At the PBEsol level, CaMgYWO6 in Cm (remark: without LO-TO splitting) shows a highest zone-center phonon of 761 cm⁻¹.
At the r2SCAN+rVV10 level, PtSe2 in R-3m (remark: without LO-TO splitting) shows a highest zone-center phonon of 230 cm⁻¹.
At the Stillinger-Weber (force field) level, ordered Cd0.4Zn0.6S0.2Se0.8 in R3m (remark: without LO-TO splitting) shows a highest zone-center phonon of 423 cm⁻¹.
According to PET-OMAD-S (machine-learned potential), Nb5MoC3N3 in P3m1 (remark: without LO-TO splitting) has a highest zone-center phonon of 743 cm⁻¹.